Simulation summary

ScGe2GaSe5 (P3m1)
functional: LDA
heat of formation: -0.72 eV/atom

ZnIn3PTeSe3 (P1)
functional: LDA
remark: doubtful: it includes the strain energy of another functional's geometry
heat of formation: -0.43 eV/atom

Rb3AuI2 (Immm)
functional: LAK
remark: doubtful: it includes the strain energy of another functional's geometry
heat of formation: -1.44 eV/atom

LaAgCdSb2 (P3m1)
functional: PET-OMAD-S (machine-learned potential)
heat of formation: -0.52 eV/atom

barium peroxide (BaO2) (Fm-3m)
functional: MACE-MPA-0 (machine-learned potential)
heat of formation: -1.40 eV/atom
experimental value: BaO2 (I4/mmm): formation enthalpy -629.7 kJ/mol (298 K)

stannite Cu2ZnGeTe4
functional: PBEsol
heat of formation: -0.14 eV/atom

ZrTiZn (P4/mmm)
functional: optB86b-vdW
heat of formation: -0.15 eV/atom

ordered PbSi0.5Ge1.5 (Imm2)
functional: r²SCAN
heat of formation: 0.22 eV/atom

CuSn2 (Fm-3m)
functional: PET-OMat-S (machine-learned potential)
heat of formation: 0.00 eV/atom

MgZr3Ti2 (P4/mmm)
functional: PBEsol
heat of formation: 0.02 eV/atom

AuBiO2 (P2_1/m)
functional: r²SCAN
heat of formation: -0.82 eV/atom

ordered Ba0.5Ca0.5InN (Imma)
functional: PET-OMAD-S (machine-learned potential)
heat of formation: -0.45 eV/atom